At the DFT (PBEsol) level, PbHgSe2 (C2/m) shows a formation energy of -0.30 eV/atom.